Within r²SCAN molecular dynamics, the recoil ejection of MoF from the surface of initially adsorbate-free Mo(100) slab with F added at an areal density of 2.5 nm⁻² (recoil of 7.908 eV along the outward normal given to the entire MoF group with the ligands it shares with neighbours, 9 Mo–Mo and 1 F–Mo surface bonds, Mo 1.67 Å beneath the top atom, cell area 0.79 nm², 0 K, one trajectory) is found to have a rise of the MoF (at 167.4 fs) of 3.52 Å and a rise of the MoF (at 216.43 fs) of 4.02 Å.
Within ωB97M-V//r²SCAN+rVV10, the etch step (*AsH)(*Cl)InCl2 → the surface without it + InCl3(g) (InCl3 leaving; once the site has reacted with 3 HCl) on clean InAs(110) (surface unit cell of 1.57 nm²) (remark: not checked against measurements; it's only for a move to another site; the saddle may be that of another motion) is found to have an activation barrier of 0.77 eV, a reverse barrier (from the adsorbed products) of 0.77 eV and an overall barrier (largest rise from any state to a later one, desorption included) of 1.88 eV.
Cr migration by the interstitial mechanism in TiSi2 in Cmcm (axes a < c < b) was studied in RPBE on r²SCAN geometries (remark: not checked against measurements), where its migration barrier (within the (010) plane) equals 3.14 eV, its upper bound on the migration barrier (in all three dimensions) equals 3.80 eV and its solution energy at the highest saddle (against bulk Cr) equals 4.85 eV.
Within r²SCAN+rVV10, the band of the symmetric N-H stretch of weakly hydrogen-bonded NH2 bonded to Si (5 modes per cell) at the reacting site before the step N-MoF5* + NH3 → N-MoF4(NH2)* + HF (earlier: MoF6 binds at N-H and loses F as HF; one surface proton had also moved) on β-Si<sub>3</sub>N<sub>4</sub>(0001) with surface densities of 6.0 nm⁻² for NH<sub>2</sub> and 6.0 nm⁻² for NH (1.5 nm² supercell) (remark: such values missed their lab check in r2SCAN+rVV10) is found to have a harmonic wavenumber of the band's lowest mode of 3472 cm-1, a harmonic wavenumber of the band's highest mode of 3538 cm-1, a harmonic wavenumber (as seen by a field normal to the surface) of 3497 cm-1 and a harmonic wavenumber (as seen by a field parallel to the surface) of 3516 cm-1.
A gold atom occupying a gallium lattice site (Au<sub>Ga</sub>) in gallium monoarsenide (GaAs) (total magnetic moment 2 μB for q = 0 and 1 μB for q = -1) was studied in HSE06 (remark: the spin is unsure; such values missed their lab check), where its relaxation energy (charge 0, from the geometry of charge -1) equals 0.11 eV, its Huang Rhys factor (charge 0, from the geometry of charge -1) equals 9.2, its effective phonon energy (charge 0, along the 0/-1 configuration coordinate) equals 11 meV, its relaxation energy (charge -1, from the geometry of charge 0) equals 0.12 eV, its Huang Rhys factor (charge -1, from the geometry of charge 0) equals 9.4 and its effective phonon energy (charge -1, along the 0/-1 configuration coordinate) equals 11 meV.
Within PBE0-D3(BJ)//ωB97X-D3(BJ), the gas-phase protolysis SiH(N(CH3)2)3 + N2H4 → Si(N(CH3)2)3(NHNH2) + H2 (remark: the same calculation in ωB97M-V missed its lab check on activation energies) is found to have an activation enthalpy at 298 K (from separated reactants, singlet path) of 132.9 kJ/mol.
Within HSE06-D3(BJ)//r²SCAN+rVV10, the etch step *TiCl + HCl(g) → *TiCl-Cl + H (on 1 O) (HCl splitting its H-Cl bond; once the site has reacted with 1 HCl) on bare anatase TiO2(001) (1.28 nm² cell) (remark: not checked against measurements; a barrierless path may exist; a higher saddle may lie on the way; other bonds change too; the product isn't quite the equation's; the saddle covers only a later part of the step; the saddle covers only part of the step; the surface is metastable, as it has a lower form) is found to have a reverse barrier of 0.78 eV.
An O atom (bonded to 2 In and 1 Zn; 2.93 Å from the defect) at interstitial H (charge -1; as H on metal; nearest metals Zn at 1.6 Å, In at 1.9 Å, Zn at 2.5 Å, Ga at 3.5 Å and Ga at 3.5 Å) in InGaZnO<sub>4</sub> with an amorphous structure was studied in LAK on r²SCAN geometries (remark: such values missed their lab check; a learned potential made the glass; usually not the lowest form at this charge), where its quadrupole coupling C_Q of ¹⁷O equals 4.81 MHz.
Within HSE06 ΔSCF on r²SCAN+rVV10 geometries, a Hf atom (bonded to 4 Cl, and to 2 O of the surface) of intact adsorbed HfCl4 on hydroxylated α-Al2O3(0001), with 5.1 terminal OH and 5.1 bridging OH per nm² (coverage 0.73 per nm²) (remark: not checked against measurements; a bond of the surface opens; less sure for a transition metal in a compound) is found to have a core-level Hf 4f7/2 binding-energy shift (relative to Hf bonded to 4 Cl in gaseous HfCl4) of -0.60 eV.
Within HSE06, the oxygen vacancy with added NH near the interface of amorphous Al<sub>2</sub>O<sub>3</sub> on β-Ga<sub>2</sub>O<sub>3</sub>(-201) (β-Ga<sub>2</sub>O<sub>3</sub>, d = 1.1 Å from interface 1) (remark: one site in one model; the passivant doesn't stay bonded at the defect; this method missed its lab check) is found to have an isotropic N-14 hyperfine coupling of the atom with the most spin (charge state +1) of 31.0 MHz.
Within transition-state theory on RPBE//r²SCAN+rVV10, the etch step (*GeH)(*Si)2Si(OH) + H2O(g) + H2O(g) → (*Si)2Si(OH)2 + *GeH2 + H2O(g) (H2O breaking the Si-Ge dimer bond, with a second H2O as the proton's relay) on (100) surface of Si<sub>0.5</sub>Ge<sub>0.5</sub> whose dimers each carry OH on silicon and H on germanium, on alternate sides of the row (silicon atom with starting bonds of 1.66 Å to oxygen, 2.35 and 2.36 Å to silicon and 2.47 Å to germanium, losing the 2.47 Å bond, 1.22 nm² simulation cell) (remark: r2SCAN+rVV10 missed its lab check on barriers; one random arrangement of the alloy) is found to have a log10 of the rate constant of crossing the barrier in s⁻¹ (from the adsorbed state, 25 °C) of -11.4, a log10 of the rate constant of crossing the barrier in s⁻¹ (from the adsorbed state, 250 °C) of -1.9 and a log10 of the rate constant of crossing the barrier in s⁻¹ (from the adsorbed state, 600 °C) of 3.2.
Within r²SCAN+rVV10, the band of the antisymmetric C-H stretch of CH2 bonded to C and O (the higher in wavenumber of 2 such; one mode per cell) at the reacting site after the step O-HfCl3* + glycol → O-HfCl2(OCH2CH2OH)* + HCl (earlier: HfCl4 binds at O-H and loses Cl as HCl) on α-cristobalite SiO<sub>2</sub>(101) slab bearing 4.9 single silanols (≡Si-OH) per square nanometer of surface (1.6 nm² supercell) (remark: such values missed their lab check in r2SCAN+rVV10; the product may have lower forms) is found to have a harmonic wavenumber of 3098 cm-1, an anharmonic wavenumber (Morse estimate) of 2967 cm-1 and a harmonic wavenumber with D in place of H of 2304 cm-1.